r²SCAN gives an H atom (of a hydroxyl; nearest O at 0.994 and 1.71 Å; its O has In at 2.11 Å (which has 5 O), In at 2.28 Å (6 O)) at interstitial H (charge +1; as a hydroxyl; nearest metals Zn at 2.5 Å, In at 2.6 Å, In at 2.6 Å, Zn at 2.7 Å and In at 2.8 Å) in amorphous In-Zn oxide (In:Zn = 2:1) (remark: such values missed their lab check, which had only other elements; a learned potential made the glass) a ²H quadrupole coupling constant C_Q of 0.205 MHz and a quadrupole asymmetry parameter η of 0.06. LAK on r2SCAN geometries predicts that an H atom (neighbours In at 1.82 Å (which has 4 O), Zn at 1.83 Å (4 O); nearest O at 2.49 and 2.54 Å; H at 2.17 Å) at an O vacancy holding two H (charge 0; as two H on metals; the missing O was bonded to 3 In and 1 Zn; nearest metals In at 2.0 Å, Zn at 2.3 Å, In at 2.5 Å, In at 2.5 Å and Zn at 2.6 Å) in amorphous In-Ga-Zn oxide (In:Ga:Zn = 2:1:3) (remark: such values missed their lab check, which had only other elements; a learned potential made the glass) has a ²H quadrupole coupling constant C_Q of 0.044 MHz and a quadrupole asymmetry parameter η of 0.57. LAK on r2SCAN geometries gives an H atom (neighbours Ga at 1.65 Å (which has 4 O), In at 2.20 Å (5 O); nearest O at 2.55 and 2.75 Å) at an O vacancy holding one H (charge -1; as H on metal; the missing O was bonded to 1 In and 2 Ga; nearest metals Ga at 1.8 Å, Ga at 2.0 Å, In at 2.4 Å, Ga at 2.8 Å and In at 3.1 Å) in amorphous In-Ga oxide (In:Ga = 2:1) (remark: such values missed their lab check, which had only other elements; a learned potential made the glass; it may ionize in a larger cell; metals trap two of the electrons, and in HSE06 such forms are almost never as stable as charge +1) a ²H quadrupole coupling constant C_Q of 0.069 MHz and a quadrupole asymmetry parameter η of 0.11. r²SCAN gives an H atom (neighbours Zn at 1.71 Å (which has 3 O), Zn at 1.74 Å (3 O), Zn at 1.75 Å (3 O); nearest O at 2.47 and 2.60 Å) at interstitial H (charge -1; as H on metal; nearest metals Zn at 1.7 Å, Zn at 1.7 Å, Zn at 1.7 Å, Zn at 3.3 Å and Zn at 3.4 Å) in In-Zn-O in the amorphous phase (In:Zn at. ratio 1:5) (remark: such values missed their lab check, which had only other elements; a learned potential made the glass; usually not the lowest form at this charge) a ²H quadrupole coupling constant C_Q of -0.054 MHz and a quadrupole asymmetry parameter η of 0.82.